DFT results

a-InGaZnO₄ at a low density of 5.24 g/cm³, Ga atom (bonded to 4 O; 3.03 Å from the defect) at interstitial H (charge -1; as a hydroxyl; nearest metals Zn at 2.6 Å, In at 2.7 Å, In at 2.7 Å, Ga at 3.0 Å and Ga at 3.3 Å) | DFT-r2SCAN (remark: such values missed their lab check; a learned potential made the glass; metals trap two of the electrons, and in HSE06 such forms are almost never as stable as charge +1; includes a lasting rearrangement of the glass) | ⁷¹Ga quadrupolar coupling constant C_Q: 21.5 MHz | quadrupolar asymmetry parameter ηQ: 0.59